DFT results

1T-HfS2 (P-3m1) by PBE+D3(BJ) -> c44 12.78 GPa, Poisson's ratio (Voigt–Reuss–Hill average) 0.212
MgSn2I3Br3 (P-31m), superlattice with a 2 + 2 repeat by PET-OMat-S+D3(BJ) (machine-learned potential) -> c44 16.80 GPa, Poisson's ratio (Voigt–Reuss–Hill average) 0.338, speed of sound (longitudinal, polycrystalline) 3.046 km/s, transverse sound velocity v_t of the polycrystalline aggregate 1.506 km/s, Debye temperature (elastic) 154.7 K
BaSrMg4Bi4 (P-3m1), superlattice with a 1 + 1 repeat by MACE-MPA-0 (machine-learned potential) -> c44 24.00 GPa, Poisson's ratio (Voigt–Reuss–Hill average) 0.252, speed of sound (longitudinal, polycrystalline) 3.274 km/s, transverse sound velocity v_t of the polycrystalline aggregate 1.886 km/s, Debye temperature (elastic) 193.1 K
BaSrTiSnO6 (P4/mmm), superlattice with a 2 + 2 repeat by rigid-ion Morse (force field) -> c44 106.6 GPa